Calculated properties

CaIr2Sn2 in P4/nmm | r2SCAN | computed band gap: 0.00 eV
K2U3WO12 in P-1 | HSE06 | computed band gap: 2.86 eV
K2CrPu3O12 in C2/m, No. 12 | r2SCAN | computed band gap: 0.58 eV
Sr4SnS5 in I4 | GW (G0W0@r²SCAN) | computed band gap: 3.21 eV
BaAg2MgV2O8 in P-3, No. 147 | HSE06 | computed band gap: 4.42 eV
NaLiHgSe2 in C2/m, No. 12 | r²SCAN+rVV10 | computed band gap: 1.01 eV
SrPuNi2P2 in P-3m1, No. 164 | HSE06 | computed band gap: 0.00 eV
La3Cu2Ag2 in C2/m, No. 12 | r2SCAN | computed band gap: 0.00 eV
Na2Li2PaSe4 in C2/m | HSE06 | computed band gap: 2.11 eV
Ba7Ca2Mn3V2O20 in R-3m, No. 166 | r²SCAN+U | computed band gap: 2.44 eV
AgScW2O8 in C2/c | HSE06 | computed band gap: 3.33 eV
L12 FePd3 | r2SCAN | computed band gap: 0.00 eV [experiment: band gap = 0 eV (a metal, no gap)]
MnFe3Ga in P21/m, No. 11 | r2SCAN | computed band gap: 0.00 eV
K2Cu2SeS in Amm2, No. 38 | HSE06 | computed band gap: 2.55 eV
vanadyl arsenate (VO(AsO4)) in P21/c, No. 14 | GW (G0W0@r²SCAN) | computed band gap: 4.39 eV
C16H11N2OP in P-1, No. 2 | r²SCAN+rVV10 | computed band gap: 2.99 eV
ScTa2C3 in Immm, No. 71 | r2SCAN | computed band gap: 0.00 eV
NaBaAs2 in Pnma, No. 62 | HSE06 | computed band gap: 0.00 eV
CsCrSnSe4 in Pm, No. 6 | r²SCAN+rVV10 | computed band gap: 0.79 eV
InTeSe3 in P21/m, No. 11 | HSE06 | computed band gap: 0.00 eV
NaFeF6 in P42nm, No. 102 | HSE06 | computed band gap: 3.95 eV
Cs2Ce2ZrSe6 in C2/m, No. 12 | HSE06 | computed band gap: 2.52 eV
K3BiCl6 in P21/c, No. 14 | HSE06 | computed band gap: 5.15 eV
Sr2Pt3Au4 in Fmmm | HSE06 | computed band gap: 0.00 eV
ZrNb3Zn8 in P3m1, No. 156 | r2SCAN | computed band gap: 0.00 eV
KPuTe4 in P4/nbm, No. 125 | HSE06 | computed band gap: 1.16 eV
La6CoRu2Au in R3, No. 146 | r2SCAN | computed band gap: 0.00 eV
YbAgBi in P63mc, No. 186 | HSE06 | computed band gap: 0.00 eV
potassium manganese trichloride (KMnCl3) in Pnma, No. 62 | HSE06 | computed band gap: 5.54 eV
Sc3InN2 in P63/mmc, No. 194 | HSE06 | computed band gap: 0.00 eV
AuRhTe4 in P2/m, No. 10 | HSE06 | computed band gap: 0.00 eV
BaHf3N4 in P63/mmc, No. 194 | r2SCAN | computed band gap: 0.00 eV